Computed values

Calculations on CdZnHg2STe3 in Amm2, #38 with rSCAN (remark: doubtful: it includes the strain energy of another functional's geometry) yield an E_mix (ref. CdHg3STe3 and CdZn3STe3, both Amm2) of 2.671 meV atom⁻¹.